First-principles data

At2Br (C2), sheet, 2 layers by LDA -> E$_{vac}$ − E$_{CBM}$ 5.47 eV
Rb2NaRhF6 (Fm-3m), (110) surface, 6.0 Å film by LDA -> E$_{vac}$ − E$_{CBM}$ 3.10 eV
AlGa$_4$AsSb$_4$(010) surface (Cm, no. 8), film 8.5 angstroms in thickness by TM -> E$_{vac}$ − E$_{CBM}$ 3.99 eV
ordered GeS$_{0.5}$Se$_{0.5}$, V$_{Se}^{0}$ center in a sheet, 32-atom supercell by r²SCAN -> E$_{vac}$ − E$_{CBM}$ 3.75 eV
LaBS$_3$(100) surface (P2$_1$/m, no. 11), film 20.1 angstroms in thickness by PBEsol -> E$_{vac}$ − E$_{CBM}$ 4.17 eV
SrZnOTe (P63mc), (11-20) surface, 4.2 Å film by r2SCAN+D4 -> E$_{vac}$ − E$_{CBM}$ 1.94 eV
InAgRbCl$_6$(100) surface (C2, no. 5), film 13.8 angstroms in thickness by PBEsol -> E$_{vac}$ − E$_{CBM}$ 6.20 eV
In4Se3S, neutral Se vacancy (site 3 of 6) in a sheet, 32-atom cell by HSE03 (remark: doubtful) -> E$_{vac}$ − E$_{CBM}$ 4.79 eV
AuLaS$_2$(010) surface (C2/m, no. 12), film 4.6 angstroms in thickness by PBEsol -> E$_{vac}$ − E$_{CBM}$ 3.43 eV
HfZn$_2$O$_4$(010) surface (Pbam, no. 55), film 4.8 angstroms in thickness by r²SCAN -> E$_{vac}$ − E$_{CBM}$ 2.67 eV
Ta$_2$CaO$_6$(010) surface (C2/m, no. 12), film 3.8 angstroms in thickness by PBEsol -> E$_{vac}$ − E$_{CBM}$ 3.86 eV
GaAl2N3, (010) film, about 14 Å thick ({110} on the underlying cubic axes), with Sc for the outermost Al by HSEsol -> E$_{vac}$ − E$_{CBM}$ 1.68 eV